DFT results

PBEsol on HSE06 geometries predicts that the mean line of the regular Si atoms inside the 4H-SiC in a stack of nitrided 4H-SiC/SiO2 stack with (0001) and (000-1) interfaces (remark: one small model of the interface; the frozen core made Si's shifts 12% too large in test molecules) has a standard deviation over atoms of the initial-state Si 2p shift of 0.13 eV.